Simulation summary

HSE06-D3(BJ)//r²SCAN+rVV10 predicts that the reaction Hf(OH)2* + 2 Cl* → Hf vacancy + HfCl2(OH)2(g) at a top Hf atom (originally bonded to 4 O and 3 Cl) on chlorine-terminated m-HfO₂(1̄11) with a Cl surface density of 9.2 nm⁻² (1.31 nm² surface cell) (remark: not checked against measurements; a state may be metastable; includes the strain of a crowded layer; may include a rearrangement of the surface) has an etch product desorption energy of 3.49 eV. r²SCAN+rVV10 predicts that the reaction Si-O + H2 → Si-H + H-O of one molecule with one Si-O bond in amorphous SiO2 of low density (at one 1.61 Å bond picked as typical, with the attacked Si bonded to 4 O, and the leaving O to 2 Si at an angle of 125° to the bond, at the transition state) (remark: the glass is a bond-switching model; leaves out any barrier to the bond's final parting) has a Bader charge on the attacked Si atom of 3.20 e, a Bader charge of the leaving oxygen of -1.52 e, a QTAIM charge of the molecule's attacking H atom of -0.61 e and a partial charge (Bader) on the transferred H of 0.55 e.